- zircon-type ScVO4: HSE06 magnetic moment per atom 0.00 Bohr magnetons per atom
- monoclinic SrSnO2 in P2_1/m, no. 11: rev-vdW-DF2 magnetic moment per atom 0.00 Bohr magnetons per atom
- triclinic Nd2Mo4O15 in P-1, no. 2: HSE06 (remark: 4f moments left out) magnetic moment per atom 0.00 Bohr magnetons per atom
- ZrMnPd6 in Fm-3m: r2SCAN magnetic moment per atom 0.00 Bohr magnetons per atom
- Tl2HgSnTe4 in I-42m: r2SCANh magnetic moment per atom 0.00 Bohr magnetons per atom
- triclinic Li2Zn2Mo3O12 in P-1, no. 2: r2SCAN+U magnetic moment per atom 0.00 Bohr magnetons per atom
- monoclinic Zr2TaC2 in C2/c, no. 15: PBEsol magnetic moment per atom 0.00 Bohr magnetons per atom
- In2Te2S in Cc: r2SCAN+rVV10 magnetic moment per atom 0.00 Bohr magnetons per atom
- Co2MnSn in Fm-3m: r2SCAN magnetic moment per atom 1.30 Bohr magnetons per atom; vs measured: saturation moment per atom 1.25 μB (L2_1 Heusler, magnetic measurements)
- monoclinic In15WSe16S8 in Cm, no. 8: r2SCAN+rVV10 magnetic moment per atom 0.03 Bohr magnetons per atom
- monoclinic Sc2FeC2 in C2/m, no. 12: r2SCAN magnetic moment per atom 0.00 Bohr magnetons per atom
- rhombohedral YW7S16 in R3m, no. 160: HSE06+D3 (remark: the magnetic order is undecided) magnetic moment per atom 0.00 Bohr magnetons per atom
- Zn2SiO4 in Pbca: HSE06 magnetic moment per atom 0.00 Bohr magnetons per atom
- tetragonal Pt5PbSi in P4/mmm, no. 123: PBEsol magnetic moment per atom 0.00 Bohr magnetons per atom
- cubic TiRh7 in Fm-3m, no. 225: r2SCAN magnetic moment per atom 0.00 Bohr magnetons per atom
- triclinic Ca4RhZr4Ge7O28 in P1, no. 1: r2SCAN (remark: the magnetic order is undecided) magnetic moment per atom 0.02 Bohr magnetons per atom
- tetragonal InSb in P4/nmm, no. 129: r2SCAN+rVV10 magnetic moment per atom 0.00 Bohr magnetons per atom
- monoclinic Ga2Sn2O7 in P2_1/c, no. 14: r2SCAN+rVV10 magnetic moment per atom 0.00 Bohr magnetons per atom
- Ti3V3Ge5 in C2/m: r2SCAN magnetic moment per atom 0.00 Bohr magnetons per atom
- tetragonal SrCu2GeS4 in I-42m, no. 121: r2SCAN magnetic moment per atom 0.00 Bohr magnetons per atom
- orthorhombic NaAl(CO3)(OH)2 in Imma, no. 74: r2SCAN magnetic moment per atom 0.00 Bohr magnetons per atom
- Ti3GeO8 in Cmmm: HSEsol magnetic moment per atom 0.00 Bohr magnetons per atom
- monoclinic Cd2SeO5 in C2/c, no. 15: r2SCAN magnetic moment per atom 0.00 Bohr magnetons per atom
- V4GaC2 in Cmcm: r2SCAN (remark: the magnetic order is undecided) magnetic moment per atom 0.00 Bohr magnetons per atom